* Ba₃Ge₂As₄ in P2₁/c: HSE06 with spin-orbit coupling where it matters, at 300 K n-type DOS effective mass md* at the HSE06 level 1.45 m₀
* CdIn₄Sb₄Se in R3m: r2SCAN+rVV10 (remark: without scattering by electrons) lattice thermal conductivity along the a axis at 300 K from the Boltzmann transport equation with r2SCAN 6.81 W/m·K, lattice thermal cond. κ_latt ∥ b (T = 300 K, r2SCAN, Boltzmann eq.) 6.81 W/m·K, lattice thermal conductivity along the c axis at 300 K (BTE, r2SCAN) 6.10 W/m·K, κL (avg., isotopically pure, 300 K, r2SCAN-BTE) 6.61 W/m·K, largest principal value of the r2SCAN BTE lattice thermal conductivity tensor at 300 K 6.81 W/m·K
* Cu₂TiSe₃ in C2/m: DFT (r2SCAN) lattice thermal conductivity along the a axis at 300 K from the Boltzmann transport equation with r2SCAN 2.11 W/m·K, lattice thermal cond. κ_latt ∥ b (T = 300 K, r2SCAN, Boltzmann eq.) 2.87 W/m·K, lattice thermal conductivity along the c axis at 300 K (BTE, r2SCAN) 1.74 W/m·K, Λ at κ_cum/κL = 0.5 (r2SCAN phonon BTE, 300 K) 51.1 nm, κL (avg., isotopically pure, 300 K, r2SCAN-BTE) 2.28 W/m·K, Γ_4ph/Γ_total of heat-carrying phonons at 300 K (r2SCAN, BTE) 8.7 %
* ScRhSi2 in Pnma: DFT (r2SCAN) total magnetic moment per atom 0.0 μB per atom
* Ca₂TmNbO₆ in Imm2: hybrid DFT (HSE06) HSE06 birefringence at 193 nm 0.276, n(193 nm, HSE06) 2.61
* tetragonal scheelite BVO(114) surface in I4₁/a: r2SCAN+rVV10 specific surface energy 0.7 J/m^2
* CuAgZn₂(001) surface in P4/mmm: DFT (r2SCAN) specific surface energy 1.1 J/m^2
* NaNi2IO6 in R3: Boltzmann equation in r2SCAN+U coherence fraction κC/κL at 300 K (r2SCAN+U, BTE) 3.00 %, r2SCAN+U average phonon linewidth-to-frequency ratio at 300 K 1.8 %